Computed values

formula & system & functional & remark & result \\
\hline
amorphous SiO$_2$ with 4.1×10¹⁴ OH/cm² & reaction C5H13O2Si* + H2O → C5H14O3Si + H* at a full inhibitor layer of trimethoxy(propyl)silane (bound by Si(nPr)(OMe)3 + H* → SiC5H13O2* + CH4O; 2.8 per nm²), supercell area 1.45 nm², p$_{gas}$ = 10 Pa & transition-state theory on r²SCAN+rVV10 & this method missed its lab check on layers' densities and losses; one patch of a glass that a learned potential made; the slab has a lower form & Arrhenius activation energy of the reaction from the adsorbed state at 250 °C 1.28 eV; log10 of the prefactor of the reaction from the adsorbed state in s⁻¹ at 250 °C 11.4; log10 of the first-order rate constant for reaction of the adsorbed species, in s⁻¹, at 250 °C -0.9; common logarithm of the rate coefficient for the reverse process (per second) at 250 °C 4.5; lg of the reactive collision probability at the surface at 250 °C -13.5 \\
amorphous Si3N4 with 4.3 NH2 and 4.3 NH per nm² & reaction Ru(tmm)(CO)3 → Ru(tmm)(CO)2* + CO (Ru(tmm)(CO)3 = tricarbonyl(trimethylenemethane)ruthenium) at a full inhibitor layer of butylamine (bound by BuNH2 → C4H11N*; 1.7 per nm²), less one molecule per cell,, 1.16 nm² cell, gas at 10 Pa & transition-state theory on rev-vdW-DF2//r²SCAN+rVV10 & not checked against measurements; a lower path may exist; an unconfirmed saddle; its edge-sharing tetrahedra may be unusually reactive; one patch of a glass that a learned potential made; other bonds change too; the slab has a lower form; the top may be a constrained point on the way into the layer; with estimated vibrations & Arrhenius activation energy of the reaction from the adsorbed state at 250 °C 1.56 eV; log10 of the first-order rate constant for reaction of the adsorbed species, in s⁻¹, at 250 °C -1.7; common logarithm of the rate coefficient for the reverse process (per second) at 250 °C 5.6; lg of the reactive collision probability at the surface at 250 °C -14.3 \\
bare Ru(0001) & reaction HfCp(NMe2)3 → C11H22HfN3* + H* (by C-H scission; HfCp(NMe2)3 = (cyclopentadienyl)tris(dimethylamido)hafnium) at a full inhibitor layer of butanoic acid (bound by nPrCOOH → C4H7O2* + ½ H2; 6.3 per nm²), less one molecule per cell,, 1.57 nm² cell, gas at 10 Pa & transition-state theory on optB88-vdW//r²SCAN+rVV10 & not checked against measurements; from a constrained structure, not a true saddle; with estimated vibrations & Arrhenius activation energy of the reaction from the adsorbed state at 250 °C 5.29 eV; log10 of the first-order rate constant for reaction of the adsorbed species, in s⁻¹, at 250 °C -42.6; lg of the reactive collision probability at the surface at 250 °C -54.8 \\
Si(110), with one H on each top Si atom & reaction Si-H* + MoO2Cl2 → Si-(MoO2Cl2·H)*, 1.25 nm² cell, gas at 10 Pa & transition-state theory on HSE06-D3(BJ)//r²SCAN+rVV10 & r2SCAN+rVV10 missed its lab check on sticking probabilities; with estimated vibrations & Arrhenius activation energy of the reaction from the adsorbed state at 250 °C 0.79 eV; log10 of the first-order rate constant for reaction of the adsorbed species, in s⁻¹, at 250 °C 4.2; common logarithm of the rate coefficient for the reverse process (per second) at 250 °C 2.8; log10 of the forward rate per site in s⁻¹ at 250 °C, ignoring the reverse reaction -4.1 \\
amorphous Al2O3 with 7.2 OH per nm² & reaction [C2H3O2]* + WCl5 → Cl* + [C2H3O2]WCl4* at a full inhibitor layer of acetic acid (bound by AcOH + OH* → C2H3O2* + H2O; 5.4 per nm²), less one molecule per cell,, 1.11 nm² cell, gas at 10 Pa & transition-state theory on HSE06-D3(BJ)//r²SCAN+rVV10 & not checked against measurements; from a constrained structure, not a true saddle; one patch of a glass that a learned potential made; the reference layer relaxed to a lower form; the slab has a lower form; with estimated vibrations & Arrhenius activation energy of the reaction from the adsorbed state at 400 °C 1.92 eV; log10 of the first-order rate constant for reaction of the adsorbed species, in s⁻¹, at 400 °C -1.1; common logarithm of the rate coefficient for the reverse process (per second) at 400 °C 7.9; log10 of the forward rate per site in s⁻¹ at 400 °C, ignoring the reverse reaction -3.5 \\
amorphous HfO$_2$ with 6.7×10¹⁴ OH/cm² & reaction [C4H9O3P]H* + HfI4 → [C4H9O3P]HfI3* + HI at a full inhibitor layer of butylphosphonic acid (bound by BuPO3H2 + OH* → PC4H10O3* + H2O; 3.3 per nm²), less one molecule per cell,, supercell area 1.19 nm², p$_{gas}$ = 10 Pa & transition-state theory on optB88-vdW//r²SCAN+rVV10 & not checked against measurements; one patch of a glass that a learned potential made; with estimated vibrations & Arrhenius activation energy of the reaction from the adsorbed state at 250 °C 0.88 eV; log10 of the first-order rate constant for reaction of the adsorbed species, in s⁻¹, at 250 °C 4.7; common logarithm of the rate coefficient for the reverse process (per second) at 250 °C -0.4; activation energy from the local Arrhenius slope for gaseous product desorption at 250 °C 0.77 eV; lg(k$_{des}$/s⁻¹) for gaseous product desorption, T = 250 °C 7.3; lg of the reactive collision probability at the surface at 250 °C 0.0 \\
clean (110) surface of tungsten & reaction HfCp(OMe)3 → HfC8H12O3* + H* + H* (in which further bonds part too; HfCp(OMe)3 = (cyclopentadienyl)trimethoxohafnium), supercell area 1.13 nm², p$_{gas}$ = 10 Pa & transition-state theory on optB88-vdW//r²SCAN+rVV10 & r2SCAN+rVV10 missed its lab check on sticking probabilities; with estimated vibrations & Arrhenius activation energy of the reaction from the adsorbed state at 250 °C 0.66 eV; log10 of the first-order rate constant for reaction of the adsorbed species, in s⁻¹, at 250 °C 5.6; lg of the reactive collision probability at the surface at 250 °C 0.0 \\
bare TiN(100) & reaction [C2H5O]* + Ru(PhEt)(Et-chd) → [C2H5O]Ru(PhEt)* + Et-chd (Ru(PhEt)(Et-chd) = (1-ethyl-1,4-cyclohexadiene)(ethylbenzene)ruthenium) at a full inhibitor layer of ethanol (bound by EtOH → C2H5O* + ½ H2; 6.7 per nm²), less one molecule per cell,, 1.78 nm² cell, gas at 10 Pa & transition-state theory on optB88-vdW//r²SCAN+rVV10 & not checked against measurements; from a constrained structure, not a true saddle; its electronic state is in doubt; with estimated vibrations & Arrhenius activation energy of the reaction from the adsorbed state at 250 °C 4.07 eV; log10 of the first-order rate constant for reaction of the adsorbed species, in s⁻¹, at 250 °C -25.3 \\